Computed values

Crystal, Symmetry, System, experiment, Method, Remark, Result
Bi2Ge3O9, P63/m, -, -, HSE06+D3, -, net moment 0.00 μB/atom
"chromium(II,III) fluoride", C2/c, (100) facet, -, r²SCAN+rVV10, -, surface energy 0.57 J/m2
Ti2NbO, Cmmm, -, -, r²SCAN, -, volume 13.7 Å³/atom
aluminum monotelluride, R3m, -, -, r²SCAN+D4, -, lattice thermal conductivity in its best direction at 300 K by the Boltzmann equation in r2SCAN 25.10 W/(m K)
Ti2Cu, I4/mmm, (110) facet, -, r²SCAN, -, work function 4.01 eV
MgZn2As2, P-3m1, "temperature: 300, mass of: Mg, mass: 40.1", -, "Boltzmann equation in r²SCAN+rVV10, with Mg's mass set to 40.1", -, "share of the lattice thermal conductivity that is tunnelling between modes at 300 K by the Boltzmann equation in r2SCAN, with one element's mass changed 9.42 %; share of the heat-carrying phonons' scattering that is by four-phonon collisions at 300 K by the Boltzmann equation in r2SCAN, with one element's mass changed 11.1 %; free path beyond which half of the heat is carried at 300 K by the Boltzmann equation in r2SCAN, with one element's mass changed 14.9 nm; lattice thermal conductivity along a at 300 K by the Boltzmann equation in r2SCAN, with one element's mass changed 2.92 W/(m K); lattice thermal conductivity along b at 300 K by the Boltzmann equation in r2SCAN, with one element's mass changed 2.92 W/(m K); lattice thermal conductivity along c at 300 K by the Boltzmann equation in r2SCAN, with one element's mass changed 2.07 W/(m K)"
Ba3CrO6, Cmc21, -, -, HSE06, -, theoretical least direct gap 1.86 eV; theoretical band gap with spin-orbit coupling 1.85 eV
trigonal Cr5S6, -, -, "saturation moment per atom 0.05 μB (ordered NiAs type, maximum value, in ferrimagnetic state above 158 K)", r²SCAN, -, net moment 0.31 μB/atom
Y3Zr2Sb3, P63/mcm, -, -, r²SCAN+rVV10, -, energy of formation -1.05 eV/atom
Cs2RbAg3P2, R-3m, -, -, r²SCAN+rVV10, -, energy of formation -0.38 eV/atom
chalcopyrite zinc silicon arsenide, I-42d, -, -, "r²SCAN+rVV10, at 0 K, by one route", -, spontaneous polarisation 0 μC/cm²
lithium orthoplumbate, Cmcm, -, -, r²SCAN, -, energy of formation -1.74 eV/atom
CdHfO3, R-3, -, -, DD-RSH-CAM with spin-orbit coupling, -, theoretical band gap 5.70 eV
PbCuAsO4, P2/c, "temperature: 600, bands: hse06, carriers: electrons, doping: 19", -, r²SCAN's bands fitted to HSE06's (with spin-orbit coupling), -, "band gap of the bands used, in HSE06 with spin-orbit coupling 2.88 eV"
Cd3BeTe4, I-42m, -, -, HSE06, -, theoretical least direct gap 1.99 eV; theoretical band gap with spin-orbit coupling 1.69 eV; density 5.64 g/cm³; energy above competing phases 23 meV/atom
β-HfB2O5, -, -, -, r²SCANh, without LO-TO splitting, top optical phonon 1171 cm-1
moganite (SiO2), C2/c, -, "SiO2 (amorphous, vitreous): formation enthalpy -903.49 kJ/mol (298 K)", r²SCAN, -, energy of formation -3.02 eV/atom
"hausmannite (manganese(II,III) oxide)", -, -, -, HSE06, -, theoretical least direct gap 2.81 eV
copper magnesium tin selenide, I-42m, -, -, r²SCANh, -, volume 23.9 Å³/atom
PaSc3Ru3, R3m, -, -, "r²SCAN, with independent particles", -, film's extinction coefficient k at 365 nm 3.09; film's refractive index n at 365 nm 3.24
Ag3Mg2SbO6, R-3c, "plane: (0 0 1), donors: 10, acceptors: 10, bias: 0.3, permittivity: 2", -, "HSE06 with spin-orbit coupling, on the junction's k-mesh", -, "theoretical band gap of the junction's crystal, with spin-orbit coupling 2.35 eV"
Mg2PtO4, P4322, -, -, r²SCAN+rVV10, -, density 6.67 g/cm³; energy above competing phases -20 meV/atom; cohesive energy 5.06 eV/atom
scheelite hafnium germanate, -, -, -, "r²SCAN with independent particles and HSE06's gap, at long wavelengths", -, long-wave birefringence by independent particles 0.048; long-wave refractive index by independent particles 2.00
CaSb3O7, Pc, ISPIN = 1, -, r²SCAN, -, density 5.27 g/cm³; cohesive energy 4.44 eV/atom